DFT results

DFT (r2SCAN) run on amorphous 1:1:2 indium-gallium-zinc oxide, H atom (neighbours Zn at 1.61 Å (which has 3 O), Zn at 2.21 Å (4 O), In at 2.34 Å (6 O); nearest O at 2.34 and 2.52 Å) at an O vacancy with one H 4.3 Å away (charge 0; as H on metal; the missing O was bonded to 2 In and 2 Zn; the metals nearest to the vacant site are Zn at 1.9 Å, In at 2.1 Å, Zn at 2.2 Å, Zn at 2.6 Å and Zn at 3.2 Å) (remark: a learned potential made the glass; it may ionize in a larger cell; this form is never the stable one in HSE06) finished: spin-up minus spin-down s-electron count in the atomic PAW sphere = 0.009 electrons
DFT (r2SCAN) run on amorphous 5:1:6 indium-gallium-zinc oxide, In atom (neighbours O at 2.03, 2.16, 2.17, 2.18, 2.25 and 2.36 Å; nearest metal In at 3.15 Å; 5.31 Å from the defect) at an O vacancy with one H 4.0 Å away (charge 0; as H on metal; the missing O was bonded to 4 Zn; the metals nearest to the vacant site are Zn at 1.7 Å, Zn at 1.9 Å, Zn at 2.0 Å, In at 2.5 Å and Zn at 3.2 Å) (remark: a learned potential made the glass; it may ionize in a larger cell; this form is never the stable one in HSE06) finished: spin-up minus spin-down s-electron count in the atomic PAW sphere = 0.003 electrons, p component of the local spin magnetization in the PAW sphere = 0.002 electrons, nd↑ − nd↓ in the atom's PAW sphere = 0.001 electrons
LAK on r2SCAN geometries run on amorphous oxide of Ga and Zn in the atomic ratio 5:1, Ga atom (neighbours O at 1.79, 1.84, 1.86 and 1.90 Å; nearest metal Ga at 3.00 Å; 4.54 Å from the defect) at an O vacancy holding one H (charge 0; as H on metal; the missing O was bonded to 2 Ga and 1 Zn; nearest metals Ga at 1.6 Å, Ga at 1.9 Å, Zn at 2.3 Å, Ga at 3.0 Å and Ga at 3.3 Å) (remark: a learned potential made the glass; this form is never the stable one in HSE06) finished: spin-up minus spin-down s-electron count in the atomic PAW sphere = 0.004 electrons, p component of the local spin magnetization in the PAW sphere = 0.004 electrons, nd↑ − nd↓ in the atom's PAW sphere = 0.000 electrons
HSE06 on r2SCAN geometries run on amorphous oxide of In and Ga in the atomic ratio 1:2, In atom (neighbours O at 2.11, 2.14, 2.20, 2.24 and 2.32 Å; H at 1.87 Å; nearest metal Ga at 3.02 Å; 1.87 Å from the defect) at an O vacancy with one H 2.5 Å away (charge 0; as H on metal; the missing O was bonded to 1 In and 3 Ga; the metals nearest to the vacant site are Ga at 1.8 Å, Ga at 2.0 Å, Ga at 2.3 Å, In at 2.6 Å and Ga at 3.2 Å) (remark: a learned potential made the glass; this form is never the stable one in HSE06) finished: spin-up minus spin-down s-electron count in the atomic PAW sphere = -0.002 electrons, p component of the local spin magnetization in the PAW sphere = 0.000 electrons, nd↑ − nd↓ in the atom's PAW sphere = 0.002 electrons
HSE06 on r2SCAN geometries run on amorphous 1:4:1 indium-gallium-zinc oxide, Ga atom (neighbours O at 1.84, 1.94, 2.00 and 2.06 Å; H at 1.57 Å; nearest metal Ga at 2.92 Å; 1.57 Å from the defect) at an O vacancy with one H 2.3 Å away (charge 0; as H on metal; the missing O was bonded to 1 In and 2 Ga; the metals nearest to the vacant site are Ga at 1.7 Å, Ga at 2.0 Å, In at 2.2 Å, Zn at 3.1 Å and Ga at 3.2 Å) (remark: a learned potential made the glass; this form is never the stable one in HSE06) finished: spin-up minus spin-down s-electron count in the atomic PAW sphere = -0.004 electrons, p component of the local spin magnetization in the PAW sphere = 0.007 electrons, nd↑ − nd↓ in the atom's PAW sphere = 0.010 electrons
HSE06 on r2SCAN geometries run on InGaZnO4 in a low-density amorphous state at 5.53 g/cm³, In atom (neighbours O at 2.08, 2.13, 2.14, 2.41 and 2.58 Å; nearest metal Ga at 3.10 Å; 1.93 Å from the defect) with the most spin in its sphere at an O vacancy with one H 3.2 Å away (charge 0; as H on metal; the missing O was bonded to 3 In and 1 Ga; the metals nearest to the vacant site are In at 1.9 Å, Zn at 2.1 Å, In at 2.3 Å, Ga at 3.0 Å and Ga at 3.5 Å) (remark: a learned potential made the glass; this form is never the stable one in HSE06) finished: spin-up minus spin-down s-electron count in the atomic PAW sphere = 0.147 electrons, p component of the local spin magnetization in the PAW sphere = 0.064 electrons, nd↑ − nd↓ in the atom's PAW sphere = 0.005 electrons
DFT (r2SCAN) run on amorphous 10:1:1 indium-gallium-zinc oxide, In atom (neighbours O at 2.01, 2.05, 2.09 and 2.09 Å; nearest metal In at 3.27 Å; 6.77 Å from the defect) at an O vacancy holding one H (charge 0; as H on metal; the missing O was bonded to 2 In and 1 Ga; nearest metals Ga at 2.1 Å, In at 2.4 Å, In at 2.8 Å, In at 3.2 Å and In at 3.5 Å) (remark: a learned potential made the glass; it may ionize in a larger cell; this form is never the stable one in HSE06) finished: spin-up minus spin-down s-electron count in the atomic PAW sphere = 0.006 electrons, p component of the local spin magnetization in the PAW sphere = 0.004 electrons, nd↑ − nd↓ in the atom's PAW sphere = 0.001 electrons
LAK on r2SCAN geometries run on amorphous Ga-Zn oxide (Ga:Zn = 2:1), Zn atom (neighbours O at 2.07, 2.08, 2.08 and 2.20 Å; H at 1.83 Å; nearest metal Zn at 3.10 Å; 1.72 Å from the defect) at an O vacancy holding one H (charge 0; as H on metal; the missing O was bonded to 2 Ga and 1 Zn; nearest metals Zn at 1.7 Å, Ga at 2.1 Å, Ga at 2.5 Å, Ga at 3.0 Å and Ga at 3.2 Å) (remark: a learned potential made the glass; it may ionize in a larger cell; this form is never the stable one in HSE06) finished: spin-up minus spin-down s-electron count in the atomic PAW sphere = 0.021 electrons, p component of the local spin magnetization in the PAW sphere = 0.012 electrons, nd↑ − nd↓ in the atom's PAW sphere = 0.004 electrons
LAK on r2SCAN geometries run on amorphous Ga-Zn oxide (Ga:Zn = 1:2), O atom (neighbours Ga at 1.88 Å (which has 4 O), Zn at 2.01 Å (3 O), Zn at 2.06 Å (4 O), Zn at 2.10 Å (4 O); 2.31 Å from the defect) at an O vacancy holding one H (charge 0; as H on metal; the missing O was bonded to 2 Ga and 1 Zn; nearest metals Zn at 1.6 Å, Ga at 2.0 Å, Ga at 2.6 Å, Ga at 3.2 Å and Zn at 3.2 Å) (remark: a learned potential made the glass; it may ionize in a larger cell; this form is never the stable one in HSE06) finished: spin-up minus spin-down s-electron count in the atomic PAW sphere = 0.008 electrons, p component of the local spin magnetization in the PAW sphere = 0.068 electrons
DFT (r2SCAN) run on amorphous 1:3:6 indium-gallium-zinc oxide, Ga atom (neighbours O at 1.81, 1.84, 1.87 and 1.87 Å; nearest metal Zn at 2.84 Å; 4.39 Å from the defect) at an O vacancy holding one H (charge 0; as H on metal; the missing O was bonded to 1 In, 1 Ga and 1 Zn; nearest metals Ga at 2.1 Å, Zn at 2.2 Å, In at 2.2 Å, Zn at 3.3 Å and Zn at 3.5 Å) (remark: a learned potential made the glass; it may ionize in a larger cell; this form is never the stable one in HSE06) finished: spin-up minus spin-down s-electron count in the atomic PAW sphere = 0.004 electrons, p component of the local spin magnetization in the PAW sphere = 0.003 electrons, nd↑ − nd↓ in the atom's PAW sphere = 0.001 electrons
HSE06 on r2SCAN geometries run on amorphous oxide of Ga and Zn in the atomic ratio 1:1, O atom (neighbours Ga at 1.89 Å (which has 3 O), Ga at 1.90 Å (4 O), Zn at 1.95 Å (4 O); 3.06 Å from the defect) at an O vacancy with one H 3.2 Å away (charge 0; as H on metal; the missing O was bonded to 2 Ga and 1 Zn; the metals nearest to the vacant site are Ga at 1.6 Å, Zn at 1.7 Å, Zn at 2.6 Å, Ga at 3.1 Å and Ga at 3.2 Å) (remark: a learned potential made the glass; this form is never the stable one in HSE06) finished: spin-up minus spin-down s-electron count in the atomic PAW sphere = 0.005 electrons, p component of the local spin magnetization in the PAW sphere = 0.048 electrons
HSE06 on r2SCAN geometries run on amorphous 1:1:4 indium-gallium-zinc oxide, In atom (neighbours O at 2.10, 2.14, 2.15, 2.16 and 2.36 Å; nearest metal In at 3.23 Å; 3.93 Å from the defect) at an O vacancy with one H 3.6 Å away (charge 0; as H on metal; the missing O was bonded to 2 In and 2 Zn; the metals nearest to the vacant site are In at 1.9 Å, In at 2.2 Å, Zn at 2.3 Å, Zn at 2.5 Å and In at 3.5 Å) (remark: a learned potential made the glass; it may ionize in a larger cell; this form is never the stable one in HSE06) finished: spin-up minus spin-down s-electron count in the atomic PAW sphere = 0.002 electrons, p component of the local spin magnetization in the PAW sphere = 0.001 electrons, nd↑ − nd↓ in the atom's PAW sphere = 0.000 electrons
LAK on r2SCAN geometries run on amorphous oxide of In and Ga in the atomic ratio 1:1, Ga atom (neighbours O at 1.82, 1.85 and 1.91 Å; H at 1.60 Å; nearest metal In at 2.94 Å; 1.6 Å from the defect) at an O vacancy holding one H (charge 0; as H on metal; the missing O was bonded to 1 In and 2 Ga; nearest metals Ga at 2.0 Å, Ga at 2.3 Å, In at 2.4 Å, In at 2.7 Å and In at 3.5 Å) (remark: a learned potential made the glass; this form is never the stable one in HSE06) finished: spin-up minus spin-down s-electron count in the atomic PAW sphere = 0.008 electrons, p component of the local spin magnetization in the PAW sphere = 0.010 electrons, nd↑ − nd↓ in the atom's PAW sphere = 0.002 electrons